Computed values

DFT (r2SCAN) predicts that H at the asymmetric 52.2° grain boundary (3 -4 0)/(2 -11 10) (Σ75) in bcc W (lowest arrangement found, 2.66 solute atoms per nm²) (remark: not checked against measurements) has an average segregation energy per solute atom, referenced to the solute's most stable site in bulk W (negative = bound) of -1.13 eV.